| Compound | Method | Remark | Binding energy of the free neutral atom to the sheet (positive if bound) [eV] |
|---|---|---|---|
| an adatom of Ti on free-standing monolayer MoS2 (2H) under 2% biaxial compression | r²SCAN+rVV10 | the same atoms are lower as another defect; not checked against measurements | 2.34 |
| Si adsorbed on free-standing monolayer 1T-PtSe2 | r²SCAN+rVV10 | depends on the cell's size; the same atoms are lower as another defect; not checked against measurements | 3.58 |
| W adatom on freestanding monolayer 2H-WS2 under 4% biaxial tensile strain | HSE | the adatom has sunk in, nearly as a split interstitial; the same atoms are lower as another defect; not checked against measurements | 2.25 |